IrCuAl2 (Cmme), neutral Cu-on-Ir antisite, 32-atom cell, from the pure elements
functional: DFT-PBE
defect formation energy: 2.8 eV

cubic Sc₃AlN₄ (No. 215), neutral N vacancy (VN), 32-atom cell, from the pure elements
functional: DFT (r2SCAN)
defect formation energy: 4.4 eV

tetragonal YPaO₄ (No. 141), neutral interstitial Li atom (Liᵢ), 24-atom cell, from the pure elements
functional: r2SCAN+rVV10
remark: doubtful: it includes the strain energy of another functional's geometry
defect formation energy: 1.3 eV

orthorhombic ZrO₂ (No. 29), neutral Zr vacancy (VZr), 24-atom cell, O-rich
functional: DFT (r2SCAN)
remark: doubtful: it includes the strain energy of another functional's geometry
defect formation energy: 5.8 eV

Be4CuAl (Cm), neutral Be vacancy (12-fold site), under -4.5% of biaxial strain in the (110) plane, 36-atom cell, from the pure elements
functional: PW91
remark: doubtful: it includes the strain energy of another functional's geometry
defect formation energy: 0.2 eV

tetragonal Mg₂SnSiN₄ (No. 82), neutral antisite Mg on the Si sublattice (MgSi), 32-atom cell, from the pure elements
functional: DFT (LDA)
defect formation energy: 6.0 eV

Cd2SSe (Pm), neutral S vacancy (site 4 of 4), 32-atom cell, from the pure elements
functional: DFT-PBE
defect formation energy: 2.5 eV

trigonal CdHgSe₂ (No. 156), neutral Se vacancy (VSe) (next to 1 Cd and 3 Hg), 36-atom cell, from the pure elements
functional: PET-OMat-S (machine-learned potential)
defect formation energy: 1.4 eV

RuNbO4 (Cmmm), neutral Ru vacancy, 24-atom cell, from the pure elements
functional: DFT-PBEsol
defect formation energy: 0.8 eV

tetragonal Ca₂AsH (No. 123), neutral H vacancy (VH), 32-atom cell, from the pure elements
functional: r2SCAN+D4
defect formation energy: 1.5 eV

rhombohedral ZnZrO₃ (No. 161), neutral Zr vacancy (VZr), 40-atom cell, from the pure elements
functional: PET-OMat-S+D3(BJ) (machine-learned potential)
defect formation energy: 15.7 eV

MgP2Mo2O10 (P1), neutral Mo vacancy (site 2 of 2), 30-atom cell, from the pure elements
functional: DFT-PBE
defect formation energy: 0.8 eV

rhombohedral GaAlPAs (No. 160), neutral P self-interstitial (Pᵢ), 28-atom cell, from the pure elements
functional: DFT (r2SCAN)
defect formation energy: 3.2 eV

trigonal GeSiCSn (No. 156), neutral antisite Ge on the Sn sublattice (GeSn), 36-atom cell, from the pure elements
functional: PET-MAD-S 1.6 (machine-learned potential)
defect formation energy: 0.3 eV

orthorhombic Ta₅NbC₃N₃ (No. 44), neutral N vacancy (VN) (next to 5 Ta), 36-atom cell, from the pure elements
functional: DFT-PBEsol
defect formation energy: 2.9 eV

rhombohedral Mg₂Sn₂As₃ (No. 160), neutral antisite Mg on the Sn sublattice (MgSn) (6-fold site), 28-atom cell, from the pure elements
functional: PW91
remark: doubtful: it includes the strain energy of another functional's geometry
defect formation energy: -1.0 eV